Simulation summary

Sn₅Ag₃Ba₂ in P4̄m2 by DFT (r2SCAN) => Fermi-level DOS projected onto Ba 5d orbitals (per eV per Ba atom) 0.36, Fermi-level DOS projected onto Ag 4d orbitals (per eV per Ag atom) 0.033, Fermi-level DOS projected onto Sn 5s orbitals (per eV per Sn atom) 0.059, Fermi-level DOS projected onto Sn 5p orbitals (per eV per Sn atom) 0.32
RhNi₂Fe in I4/mmm by DFT (r2SCAN) => Fermi-level DOS projected onto Fe 3d orbitals (per eV per Fe atom) 0.16, Fermi-level DOS projected onto Ni 3d orbitals (per eV per Ni atom) 0.33, Fermi-level DOS projected onto Rh 4d orbitals (per eV per Rh atom) 0.35
In₂Pt₂CoSc₅ in P4/mbm by DFT (r2SCAN) => Fermi-level DOS projected onto Sc 3d orbitals (per eV per Sc atom) 0.67, Fermi-level DOS projected onto Co 3d orbitals (per eV per Co atom) 0.46, Fermi-level DOS projected onto Pt 5d orbitals (per eV per Pt atom) 0.092, Fermi-level DOS projected onto In 5s orbitals (per eV per In atom) 0.052, Fermi-level DOS projected onto In 5p orbitals (per eV per In atom) 0.36
GaSr₆Si₂ in Immm by DFT (r2SCAN) => Fermi-level DOS projected onto Sr 4d orbitals (per eV per Sr atom) 0.52, Fermi-level DOS projected onto Ga 4s orbitals (per eV per Ga atom) 0.021, Fermi-level DOS projected onto Ga 4p orbitals (per eV per Ga atom) 0.84, Fermi-level DOS projected onto Si 3p orbitals (per eV per Si atom) 0.69
La2NiPdGe2 in P-6m2 by DFT (r2SCAN) => Fermi-level DOS projected onto La 5d orbitals (per eV per La atom) 0.69, Fermi-level DOS projected onto La 4f orbitals (per eV per La atom) 0.12, Fermi-level DOS projected onto Ni 3d orbitals (per eV per Ni atom) 1.34, Fermi-level DOS projected onto Pd 4d orbitals (per eV per Pd atom) 0.48, Fermi-level DOS projected onto Ge 4s orbitals (per eV per Ge atom) 0.024, Fermi-level DOS projected onto Ge 4p orbitals (per eV per Ge atom) 1.25
strontium monofluoride (SrF) in Fddd by DFT (r2SCAN) => Fermi-level DOS projected onto Sr 4d orbitals (per eV per Sr atom) 0.43, Fermi-level DOS projected onto F 2p orbitals (per eV per F atom) 0.013
Nb₄Sr₃O₁₂ in Im3̄ by DFT (r2SCAN) => Fermi-level DOS projected onto Sr 4d orbitals (per eV per Sr atom) 0.023, Fermi-level DOS projected onto Nb 4d orbitals (per eV per Nb atom) 0.79, Fermi-level DOS projected onto O 2p orbitals (per eV per O atom) 0.034
InZnFe₆N₂ in R3̄m by DFT (r2SCAN) => Fermi-level DOS projected onto Fe 3d orbitals (per eV per Fe atom) 0.99, Fermi-level DOS projected onto Zn 3d orbitals (per eV per Zn atom) 0.022, Fermi-level DOS projected onto In 5s orbitals (per eV per In atom) 0.020, Fermi-level DOS projected onto In 5p orbitals (per eV per In atom) 0.11, Fermi-level DOS projected onto N 2p orbitals (per eV per N atom) 0.12